Calculated properties

4H-silicon carbide, Si_C-O_i associate, at a hexagonal (h) C lattice site, total spin moment 0 μB in the +2 charge state and 1 μB in the +1 charge state, a metastable rather than ground state in the +1 charge state; DD-r2SCAN (remark: one charge is never the lowest (negative U); such values missed their lab check); FWHM at 0 K of the luminescence from hole capture by a centre of charge +1 0.36 eV
β-Si3N4 (space group P63/m), C on Si's site next to Ti on Si's site, net spin 1 μB at charge -1 and 0 μB at charge -2, in a metastable form at charge -1; DFT-HSE06 (remark: the spin is unsure; a lower electronic state was found; such values missed their lab check); photoluminescence linewidth at 0 K for recombination of a conduction-band electron with the defect in charge state -1 0.60 eV; FWHM at 0 K of the luminescence from hole capture by a centre of charge -2 0.70 eV